DFT results

Q: What does a collision-limit estimate on ωB97M-V//PBE0-D3(BJ) with Lindemann falloff give for the gas-phase reaction RuOF → RuO + F (remark: not checked against measurements; a ground state's spin is unsure; spin-orbit coupling is treated only roughly; the products need a change of spin)?
A: The log10 of an upper bound on the rate constant in s⁻¹ (300 °C, in 100 Pa of N2) is -32.6.

Task: estimate the a collision-limit estimate on r²SCAN-D4//PBE0-D3(BJ) with Lindemann falloff result for the gas-phase reaction Al(N(CH3)2)Br2 → Al(N(CH3)2)Br + Br (remark: not checked against measurements).
Answer: log10 of an upper bound on the rate constant in s⁻¹ (300 °C, in 100 Pa of N2) -20.6

Q: What does a collision-limit estimate on ωB97M-V//PBE0-D3(BJ) with Lindemann falloff give for the gas-phase reaction MoBr4 → MoBr3 + Br (remark: not checked against measurements)?
A: The log10 of an upper bound on the rate constant in s⁻¹ (300 °C, in 100 Pa of N2) is -7.7.

Q: What does transition-state theory on ωB97M-V//PBE0-D3(BJ) with Lindemann falloff give for the gas-phase reaction Al(acac)Cl2 → Al(CH3)Cl2 + CH3C(O)CHCO (acac: acetylacetonate) (remark: this method missed its lab check on main-group rates; the saddle lies below the separated products; a bond opens before this saddle, over an unknown barrier)?
A: The log10 of an upper bound on the rate constant in s⁻¹ (300 °C, in 100 Pa of N2) is -12.3.

Q: What does a collision-limit estimate on PBE0-D3(BJ) with Lindemann falloff give for the gas-phase reaction Ta(CH3O)5 → Ta(CH3O)4 + CH3O (remark: not checked against measurements)?
A: The log10 of an upper bound on the rate constant in s⁻¹ (300 °C, in 100 Pa of N2) is -17.4.

Q: What does a collision-limit estimate on ωB97M-V//PBE0-D3(BJ) with Lindemann falloff give for the gas-phase reaction O2 → 2 O (remark: not checked against measurements; unsure, as CCSD(T) disagrees)?
A: The log10 of an upper bound on the rate constant in s⁻¹ (300 °C, in 100 Pa of N2) is -38.7.

Q: What does transition-state theory on CCSD(T)//PBE0-D3(BJ) with Lindemann falloff give for the gas-phase reaction Al(CH3CH(CH2)CH3)2(CH2CHCH2) → AlH(CH3CH(CH2)CH3)(CH2CHCH2) + CH3C(CH2)CH3 (remark: the same calculation in ωB97M-V missed its lab check on main-group rates; a bond opens before this saddle, over an unknown barrier)?
A: The log10 of an upper bound on the rate constant in s⁻¹ (300 °C, in 100 Pa of N2) is 2.9.

Task: estimate the a collision-limit estimate on ωB97M-V//PBE0-D3(BJ) with Lindemann falloff result for the gas-phase reaction Al(CH2CHCH2)(N(CH3)2)2 → Al(CH2CHCH2)(N(CH3)2) + N(CH3)2 (remark: not checked against measurements).
Answer: log10 of an upper bound on the rate constant in s⁻¹ (300 °C, in 100 Pa of N2) -16.2

Task: estimate the a collision-limit estimate on ωB97M(2)//PBE0-D3(BJ) with Lindemann falloff result for the gas-phase reaction Pt(CH3)2(cod) → Pt(CH3)(cod) + CH3 (cod: 1,5-cyclooctadiene) (remark: not checked against measurements).
Answer: log10 of an upper bound on the rate constant in s⁻¹ (300 °C, in 100 Pa of N2) -8.9

Task: estimate the a collision-limit estimate on CCSD(T)//PBE0-D3(BJ) with Lindemann falloff result for the gas-phase reaction Al(N(CH3)2)2Cl → Al(N(CH3)2)Cl + N(CH3)2 (remark: not checked against measurements).
Answer: log10 of an upper bound on the rate constant in s⁻¹ (300 °C, in 100 Pa of N2) -15.1

Q: What does transition-state theory on CCSD(T)//PBE0-D3(BJ) with Lindemann falloff give for the gas-phase reaction Nb((CH3)3CN)(N(CH3)2)3 → Nb((CH3)3CN)(CH3NCH2)(N(CH3)2) + HN(CH3)2 (remark: the same calculation in ωB97M-V missed its lab check on main-group rates; the saddle lies below the separated products)?
A: The log10 of an upper bound on the rate constant in s⁻¹ (300 °C, in 100 Pa of N2) is -2.1.

Task: estimate the a collision-limit estimate on CCSD(T)//PBE0-D3(BJ) with Lindemann falloff result for the gas-phase reaction SiBr2(CH3)2 → SiBr2CH3 + CH3 (remark: not checked against measurements).
Answer: log10 of an upper bound on the rate constant in s⁻¹ (300 °C, in 100 Pa of N2) -15.9

Task: estimate the a collision-limit estimate on PBE0-D3(BJ) with Lindemann falloff result for the gas-phase reaction N(CH3)3 → CH3N(CH2)CH3 + H (remark: not checked against measurements).
Answer: log10 of an upper bound on the rate constant in s⁻¹ (300 °C, in 100 Pa of N2) -15.9

Q: What does transition-state theory on ωB97M-V//PBE0-D3(BJ) with Lindemann falloff give for the gas-phase reaction Co(EtCp)2 → Co + [CH3][CH2][C]1[CH][CH][CH][CH]1[CH]1[CH][CH][CH][C]1[CH2][CH3] (remark: this method missed its lab check on main-group rates; the saddle lies below the separated products; spin-contaminated; a ground state's spin is unsure; a bond opens before this saddle, over an unknown barrier; the products need a change of spin)?
A: The log10 of an upper bound on the rate constant in s⁻¹ (300 °C, in 100 Pa of N2) is -16.7.

Q: What does a collision-limit estimate on CCSD(T)//PBE0-D3(BJ) with Lindemann falloff give for the gas-phase reaction Al(N(CH3)2)(CH3)2 → Al(CH3N)(CH3)2 + CH3 (remark: not checked against measurements)?
A: The log10 of an upper bound on the rate constant in s⁻¹ (300 °C, in 100 Pa of N2) is -13.6.

Q: What does a collision-limit estimate on r²SCAN-D4//PBE0-D3(BJ) with Lindemann falloff give for the gas-phase reaction CH3CHNC(CH3)NC(CH2)CH3 → CH3C(CH2)NCCH3 + CH3CHN (remark: not checked against measurements)?
A: The log10 of an upper bound on the rate constant in s⁻¹ (300 °C, in 100 Pa of N2) is -7.5.

Q: What does a collision-limit estimate on PBE0-D3(BJ) with Lindemann falloff give for the gas-phase reaction CH3C(CH2)NCH2 → CH2CNCH2 + CH3 (remark: not checked against measurements)?
A: The log10 of an upper bound on the rate constant in s⁻¹ (300 °C, in 100 Pa of N2) is -12.6.

Task: estimate the a collision-limit estimate on CCSD(T)//PBE0-D3(BJ) with Lindemann falloff result for the gas-phase reaction TiI3 → TiI2 + I (remark: not checked against measurements).
Answer: log10 of an upper bound on the rate constant in s⁻¹ (300 °C, in 100 Pa of N2) -12.8

Task: estimate the a collision-limit estimate on r²SCAN-D4//PBE0-D3(BJ) with Lindemann falloff result for the gas-phase reaction Al(N(CH3)2)2(MeCp) → Al(N(CH3)2)(MeCp) + N(CH3)2 (remark: not checked against measurements).
Answer: log10 of an upper bound on the rate constant in s⁻¹ (300 °C, in 100 Pa of N2) -9.0

Task: estimate the a collision-limit estimate on ωB97M-V//PBE0-D3(BJ) with Lindemann falloff result for the gas-phase reaction Al(CH2CHCH2)(C2H5)2 → Al(CH2CHCH2)(C2H5) + C2H5 (remark: not checked against measurements).
Answer: log10 of an upper bound on the rate constant in s⁻¹ (300 °C, in 100 Pa of N2) -9.3

Q: What does a collision-limit estimate on ωB97M-V//PBE0-D3(BJ) with Lindemann falloff give for the gas-phase reaction BHI2 → BHI + I (remark: not checked against measurements)?
A: The log10 of an upper bound on the rate constant in s⁻¹ (300 °C, in 100 Pa of N2) is -18.4.

Q: What does a collision-limit estimate on ωB97M-V//PBE0-D3(BJ) with Lindemann falloff give for the gas-phase reaction CH3CH2C(O)CHCHCCH → CHCCHCHCO + C2H5 (remark: not checked against measurements)?
A: The log10 of an upper bound on the rate constant in s⁻¹ (300 °C, in 100 Pa of N2) is -8.0.

Task: estimate the a collision-limit estimate on CCSD(T)//PBE0-D3(BJ) with Lindemann falloff result for the gas-phase reaction cyclo[C(CCH)CHCHCHCHCH] → cyclo[C(CCH)CHCCHCHCH] + H (remark: not checked against measurements).
Answer: log10 of an upper bound on the rate constant in s⁻¹ (300 °C, in 100 Pa of N2) -25.7

Task: estimate the a collision-limit estimate on ωB97M(2)//PBE0-D3(BJ) with Lindemann falloff result for the gas-phase reaction Al(CH3CH(CH2)CH3)Br2 → AlBr2 + CH3CH(CH2)CH3 (remark: not checked against measurements).
Answer: log10 of an upper bound on the rate constant in s⁻¹ (300 °C, in 100 Pa of N2) -10.7

Task: estimate the a collision-limit estimate on ωB97M(2)//PBE0-D3(BJ) with Lindemann falloff result for the gas-phase reaction Al(EtCp)(CH3)2 → Al(cyclo[C(CH2)CHCHCHCH])(CH3)2 + CH3 (remark: not checked against measurements).
Answer: log10 of an upper bound on the rate constant in s⁻¹ (300 °C, in 100 Pa of N2) -10.5

Q: What does a collision-limit estimate on ωB97M(2)//PBE0-D3(BJ) with Lindemann falloff give for the gas-phase reaction CH3CH2CH2CH3 → 2 C2H5 (remark: not checked against measurements)?
A: The log10 of an upper bound on the rate constant in s⁻¹ (300 °C, in 100 Pa of N2) is -13.3.

Task: estimate the a collision-limit estimate on ωB97M(2)//PBE0-D3(BJ) with Lindemann falloff result for the gas-phase reaction CH3C(CH3)NC(CH3)O → CH3C(CH3)NCO + CH3 (remark: not checked against measurements).
Answer: log10 of an upper bound on the rate constant in s⁻¹ (300 °C, in 100 Pa of N2) -9.7

Task: estimate the a collision-limit estimate on ωB97M(2)//PBE0-D3(BJ) with Lindemann falloff result for the gas-phase reaction Hhfac → CF3C(OH)CHCO + CF3 (Hhfac: hexafluoroacetylacetone (enol), hfac: hexafluoroacetylacetonate) (remark: not checked against measurements).
Answer: log10 of an upper bound on the rate constant in s⁻¹ (300 °C, in 100 Pa of N2) -13.7

Task: estimate the a collision-limit estimate on ωB97M(2)//PBE0-D3(BJ) with Lindemann falloff result for the gas-phase reaction Al(Me-amd)(C2H5)2 → Al(Me-amd)(C2H5)(CH2) + CH3 (Me-amd: N,N'-dimethylacetamidinate) (remark: not checked against measurements).
Answer: log10 of an upper bound on the rate constant in s⁻¹ (300 °C, in 100 Pa of N2) -12.8

Q: What does a collision-limit estimate on PBE0-D3(BJ) with Lindemann falloff give for the gas-phase reaction Al(N(CH3)2)2(Me-amd) → Al(N(CH3)2)(Me-amd) + N(CH3)2 (Me-amd: N,N'-dimethylacetamidinate) (remark: not checked against measurements)?
A: The log10 of an upper bound on the rate constant in s⁻¹ (300 °C, in 100 Pa of N2) is -13.5.

Task: estimate the a collision-limit estimate on PBE0-D3(BJ) with Lindemann falloff result for the gas-phase reaction Ir(cod)Cp → Ir(cod) + Cp (cod: 1,5-cyclooctadiene) (remark: not checked against measurements).
Answer: log10 of an upper bound on the rate constant in s⁻¹ (300 °C, in 100 Pa of N2) -21.8

Q: What does transition-state theory on CCSD(T)//PBE0-D3(BJ) with Lindemann falloff give for the gas-phase reaction Ir(acac)(cod) → Ir(CH3)(cod) + CH3C(O)CHCO (acac: acetylacetonate, cod: 1,5-cyclooctadiene) (remark: the same calculation in ωB97M-V missed its lab check on main-group rates; the saddle lies below the separated products; a bond opens before this saddle, over an unknown barrier)?
A: The log10 of an upper bound on the rate constant in s⁻¹ (300 °C, in 100 Pa of N2) is -7.2.